Calculations on amorphous Al48Y39Hf13 oxide with DFT-r2SCAN (remark: a learned potential made the glass) yield a total dielectric constant (electronic + ionic) of 14.4.
Calculations on a-SiBON (33.8 at.% Si, 6.4 at.% B, 24.5 at.% O and 35.2 at.% N) with DFT-r2SCAN (remark: a learned potential made the glass) yield a total dielectric constant (electronic + ionic) of 6.24.
With DFT-r2SCAN, we obtain for amorphous titanium lanthanum oxide (Ti0.87La0.13O1.935) (remark: a learned potential made the glass) a total dielectric constant (electronic + ionic) of 29.5.
Calculations on amorphous zinc tin gallium oxide (Sn/(Zn+Sn+Ga) = 0.13, Ga/(Zn+Sn+Ga) = 0.12) with DFT-r2SCAN (remark: a learned potential made the glass) yield a total dielectric constant (electronic + ionic) of 12.8.
Calculations on amorphous titanium germanium hafnium oxide (Ti0.59Ge0.36Hf0.05O2) with DFT-r2SCAN (remark: a learned potential made the glass) yield a total dielectric constant (electronic + ionic) of 15.1.
With DFT-r2SCAN, we obtain for a-N-Si-O (42 at.% Si and 5 at.% O, balance N, density 2.909 g/cm³) (remark: a learned potential made the glass) a total dielectric constant (electronic + ionic) of 8.44.
Calculations on a-Se-Ge-Si-Ga (14 at.% Ge, 12 at.% Si and 10 at.% Ga, balance Se) with DFT-r2SCAN (remark: a learned potential made the glass) yield a total dielectric constant (electronic + ionic) of 8.02.
Calculations on amorphous La48Al34Si18 oxide with DFT-r2SCAN (remark: a learned potential made the glass) yield a total dielectric constant (electronic + ionic) of 16.6.
With DFT-r2SCAN, we obtain for amorphous silicon aluminum oxide (Al/(Si+Al) = 0.33) (remark: a learned potential made the glass) a total dielectric constant (electronic + ionic) of 4.54.
Calculations on a-Se-As-S (25 at.% As and 24 at.% S, balance Se) with DFT-r2SCAN (remark: a learned potential made the glass) yield a total dielectric constant (electronic + ionic) of 8.97.
With DFT-r2SCAN, we obtain for amorphous silicon magnesium oxide (Si0.85Mg0.15O1.85) (remark: a learned potential made the glass) a total dielectric constant (electronic + ionic) of 4.41.
Calculations on a-Se-As (22 at.% As, balance Se) with DFT-r2SCAN (remark: a learned potential made the glass) yield a total dielectric constant (electronic + ionic) of 9.58.
With DFT-r2SCAN, we obtain for amorphous Zr64Ti36 oxide (remark: a learned potential made the glass) a total dielectric constant (electronic + ionic) of 25.9.
With DFT-r2SCAN, we obtain for amorphous Si60N40 at 2.550 g/cm³ (remark: a learned potential made the glass) a total dielectric constant (electronic + ionic) of 11.0.
With DFT-r2SCAN, we obtain for amorphous silicon phosphorus lithium oxide (P/(Si+P+Li) = 0.17, Li/(Si+P+Li) = 0.16) (remark: a learned potential made the glass) a total dielectric constant (electronic + ionic) of 4.29.
Calculations on a-ZrYON (24.6 at.% Zr, 13.9 at.% Y, 44.3 at.% O and 17.2 at.% N) with DFT-r2SCAN (remark: a learned potential made the glass) yield a total dielectric constant (electronic + ionic) of 22.4.